Simulation summary

formula, symmetry, case, theory, remark, result, measured
trigonal Pb6SeTe5, P-3m1, -1% strain applied along the [11-20] axis, LAK, -, hole mass (harmonic mean over directions) 0.141 m_e, -
monoclinic Cd2ZnS3, C2, "ε_biax = +2% in the (001) plane, all other strains zero", Stillinger-Weber (force field), -, "energy relative to the unstrained cell 8.610 meV/atom; mean in-plane stress, positive in tension 2.921 GPa", -
trigonal Ce2YO3, P-3m1, -, PBEsol, -, shear modulus (Hill average) 92.93 GPa; Young's modulus (Hill average) 234.3 GPa; elastic constant C11 277.3 GPa; elastic constant C12 84.43 GPa; elastic constant C13 124.9 GPa; elastic constant C33 244.8 GPa, -
trigonal ordered Ge0.875Si0.125C, P3m1, -, rev-vdW-DF2, -, volume 12.9 Å³ per atom, -
orthorhombic ZrSi, Cmmm, same cell size and shape as TiSi, PET-MAD-S 1.6 (machine-learned potential), -, bulk modulus 230 GPa, -
Sr3HfTi2O9, P-3m1, -, LDA, -, hole mass (harmonic mean over directions) 1.154 m_e, -
orthorhombic CdSeO4, Cmcm, +1.5% strain applied along the [100] axis, SevenNet-l3i5 (machine-learned potential), -, "energy relative to the unstrained cell 0.862 meV/atom; uniaxial stress, positive in tension 1.200 GPa", -
zincblende SiC, -, +1% strain applied along the [110] axis, GW (G₀W₀@PBE), -, theoretical band gap 2.13 eV, "unstrained SiC (β, sphalerite, F-43m): band gap = 2.3 eV (298 K)"
ScInN2, C2, -, LAK, doubtful: it includes the strain energy of another functional's geometry, energy relative to the C2/m order 1.388 meV/atom, -
tetragonal FePtPd2Ni4, P4mm, -, r2SCAN, -, lattice constant a 3.721 Å; lattice constant c 7.243 Å; density 11.56 g/cm³; mean distance to the nearest neighbour 2.521 Å, -
trigonal Ge2SbAlTe5, P3m1, -, LDA, -, density of states within about 0.4 eV of the Fermi level 0.213 states/eV per atom, -
tetragonal CsRbPb2Br6, P4/mmm, -, PBE+D3(BJ), doubtful: it includes the strain energy of another functional's geometry, energy of formation -1.56 eV per atom, -